* barium bromapatite (Ba₅(PO₄)₃Br): DFT (r2SCAN) electric field gradient (EFG) V_zz at phosphorus nuclei 0.78 ×10²¹ V/m², asymmetry parameter of the electric field gradient at P 0.28, electric field gradient (EFG) V_zz at bromine nuclei 4.54 ×10²¹ V/m², asymmetry parameter of the electric field gradient at Br 0.00, magnitude of C_Q(Br) 33.9 MHz, position of the highest-frequency peak in the bromine NQR spectrum 16.9 MHz
* TaCoRh (space group P63/mmc): DFT (r2SCAN) electric field gradient (EFG) V_zz at tantalum nuclei 12.1 ×10²¹ V/m², asymmetry parameter of the electric field gradient at Ta 0.00, magnitude of C_Q(Ta) 926 MHz, position of the highest-frequency peak in the tantalum NQR spectrum 198 MHz, electric field gradient (EFG) V_zz at cobalt nuclei 6.61 ×10²¹ V/m², asymmetry parameter of the electric field gradient at Co 0.00
* tetragonal Pt₂Rh₄Zr₂B (space group I4/mmm, #139): DFT (r2SCAN) electric field gradient (EFG) V_zz at zirconium nuclei 0.44 ×10²¹ V/m², asymmetry parameter of the electric field gradient at Zr 0.00, magnitude of C_Q(Zr) 1.87 MHz, position of the highest-frequency peak in the zirconium NQR spectrum 0.562 MHz, electric field gradient (EFG) V_zz at rhodium nuclei -2.81 ×10²¹ V/m², asymmetry parameter of the electric field gradient at Rh 0.80
* triclinic VLiCl₄ (space group P1̄, #2): r2SCAN+U+rVV10 electric field gradient (EFG) V_zz at lithium nuclei 0.072 ×10²¹ V/m², asymmetry parameter of the electric field gradient at Li 0.42, magnitude of C_Q(Li) 0.070 MHz, position of the highest-frequency peak in the lithium NQR spectrum 0.036 MHz, electric field gradient (EFG) V_zz at vanadium nuclei -6.63 ×10²¹ V/m², asymmetry parameter of the electric field gradient at V 0.93
* AlCl4 (space group C2/m): r2SCAN+rVV10 electric field gradient (EFG) V_zz at aluminum nuclei 0.045 ×10²¹ V/m², asymmetry parameter of the electric field gradient at Al 0.46, magnitude of C_Q(Al) 0.158 MHz, position of the highest-frequency peak in the aluminum NQR spectrum 0.046 MHz
* tetragonal MoBa₂O₅ (space group I4mm, #107): DFT (r2SCAN) electric field gradient (EFG) V_zz at barium nuclei 5.41 ×10²¹ V/m², asymmetry parameter of the electric field gradient at Ba 0.82, magnitude of C_Q(Ba) 30.9 MHz, position of the highest-frequency peak in the barium NQR spectrum 17.1 MHz, electric field gradient (EFG) V_zz at molybdenum nuclei 17.0 ×10²¹ V/m², asymmetry parameter of the electric field gradient at Mo 0.00
* Y2Sc5 (space group C2/m): DFT (r2SCAN) electric field gradient (EFG) V_zz at yttrium nuclei -0.76 ×10²¹ V/m², asymmetry parameter of the electric field gradient at Y 0.78
* tetragonal MoTa₄ (space group I4/m, #87): DFT (r2SCAN) electric field gradient (EFG) V_zz at tantalum nuclei -0.78 ×10²¹ V/m², asymmetry parameter of the electric field gradient at Ta 0.46, magnitude of C_Q(Ta) 59.7 MHz, position of the highest-frequency peak in the tantalum NQR spectrum 12.5 MHz, electric field gradient (EFG) V_zz at molybdenum nuclei -2.09 ×10²¹ V/m², asymmetry parameter of the electric field gradient at Mo 0.00